Simulation summary

Formula	Symmetry	Case	Functional	Result
Ti$_3$CN$_2$	C2/m, monoclinic	-	GGA-PBEsol	density of states within about 0.4 eV of the Fermi level 0.343 states/eV per atom
Ag3Sb	Pmm2	Mg substituting for Ag (site 3 of 3), 16.7% Mg	revTPSS	density of states within about 0.4 eV of the Fermi level 0.283 states/eV per atom
alpha-WSi$_2$	-	tantalum atom occupying a tungsten lattice site (TaW), sublattice concentration 1/9	GGA-PBE	density of states within about 0.4 eV of the Fermi level 0.167 states/eV per atom
WAlN$_2$	P3m1, trigonal	cobalt atom occupying an aluminum lattice site (CoAl), 25% Co doping	WC	density of states within about 0.4 eV of the Fermi level 0.487 states/eV per atom
HfNbW₂C₃	R3m	Zr substituting for Nb (Zr_{Nb}), substituted fraction x = 1/4	GGA-PBE	density of states within about 0.4 eV of the Fermi level 0.292 states/eV per atom
TiWTe$_3$S	-	2D slab	LDA	density of states within about 0.4 eV of the Fermi level 0.582 states/eV per atom
MnFe$_2$Co	P4mm, tetragonal	-	r²SCAN	density of states within about 0.4 eV of the Fermi level 0.645 states/eV per atom; spin polarisation near the Fermi level -48.31 %; largest spin moment on one atom 3.398 μB
Ti$_2$CN	Pmmm, orthorhombic	zirconium atom occupying a titanium lattice site (ZrTi) (next to 6 N), 16.7% Zr doping	GGA-PBE	density of states within about 0.4 eV of the Fermi level 0.300 states/eV per atom